Compound & Space group & System & Functional & Result \\
\hline
Ti$_{2}$VGeSi$_{5}$ & C2, No. 5 & - & DFT-r2SCAN & electron-phonon coupling constant λ 0.252; electrons' mean free path at 300 K 12.99 nm \\
AlSiCN & P3m1, No. 156 & -2.4% uniaxial strain along [11-20], other dimensions held & DD-r2SCANH & theoretical smallest direct gap 5.976 eV \\
Mg2BrI3 & Pm & +1.5% uniaxial strain along [010] & HSE06+D3 & longest distance from Mg to its first shell of neighbours 2.924 Å; mean transverse strain -0.393 % \\
ordered MoTa$_{0.5}$Nb$_{0.5}$C$_{2}$ & Pmm2, No. 25 & - & vdW-DF3-opt1 & density of states within about 0.2 eV of the Fermi level 0.453 states/eV per atom \\
NbPdCu$_{4}$ & F-43m, No. 216 & - & DFT-HSE06 & Poisson's ratio (Hill average) 0.301; longitudinal speed of sound in a polycrystal 5.384 km/s; transverse speed of sound in a polycrystal 2.873 km/s; elastic Debye temperature 405.7 K \\
ordered Si$_{0.25}$Ge$_{0.75}$SSe & P1, No. 1 & - & DFT-HSE06 & volume 26.2 Å³/atom \\
W6MoRh & Cmmm & - & r2SCAN+SOC & formation energy 0.12 eV/atom \\
NbV$_{4}$W & F-43m, No. 216 & - & MACE-MPA-0 (machine-learned potential) & longitudinal speed of sound in a polycrystal 6.174 km/s; transverse speed of sound in a polycrystal 3.267 km/s; elastic Debye temperature 442.6 K \\